Calculated properties

We ran r²SCAN on a N–N defect pair (N_{B}–N_{B}) in h-BN (expt. lattice, Q = 0) (remark: such values missed their lab check) and found that its initial-state N 1s core-level shift ΔEB with respect to the perfect crystal for the atom at 0.9 Å from the defect centre is 2.40 eV, its initial-state N 1s core-level shift (CLS) in binding energy vs. pristine bulk, mean over 2 atoms 1.2 Å from the defect centre is 3.92 eV, its initial-state N 1s core-level shift (CLS) in binding energy vs. pristine bulk, mean over 2 atoms 1.9 Å from the defect centre is 1.39 eV, its initial-state N 1s core-level shift (CLS) in binding energy vs. pristine bulk, mean over 2 atoms 2.6 Å from the defect centre is 1.52 eV, its initial-state N 1s core-level shift ΔEB with respect to the perfect crystal for the atom at 3.1 Å from the defect centre is 0.22 eV and its initial-state N 1s core-level shift ΔEB with respect to the perfect crystal for the atom at 3.3 Å from the defect centre is -0.23 eV.

We ran r²SCAN on a Sn–Al defect pair (Sn_{Ga}–Al_{Ga}) in GaN (charge state +1) (remark: such values missed their lab check) and found that its initial-state N 1s core-level shift ΔEB with respect to the perfect crystal for the atom at 3.6 Å from the defect centre is 0.51 eV.

When a vacancy–Ge defect pair (V_{N}–Ge_{Si}) in β-N4Si3 (defect charge +3, at the N position coordinated by 3 silicon atoms at 1.73 Å) is calculated with r²SCAN (remark: such values missed their lab check), the initial-state N 1s core-level shift ΔEB with respect to the perfect crystal for the atom at 2.0 Å from the defect centre is 2.49 eV, the initial-state N 1s core-level shift (CLS) in binding energy vs. pristine bulk, mean over 2 atoms 2.1 Å from the defect centre is 2.20 eV, the nitrogen 1s initial-state chemical shift in binding energy, referenced to the perfect lattice and averaged over the 2 atoms in the lower-valued of 2 distinct sets lying 3.0 Å from the centre of the defect is 1.66 eV, the initial-state N 1s core-level shift (CLS, binding-energy scale) from pristine bulk for one atom in the shell 3.0 Å from the defect center, higher in value of the shell's 2 site classes is 2.29 eV, the initial-state N 1s core-level shift ΔEB with respect to the perfect crystal for the atom at 3.4 Å from the defect centre is 1.99 eV and the initial-state N 1s core-level shift ΔEB with respect to the perfect crystal for the atom at 3.7 Å from the defect centre is 1.66 eV.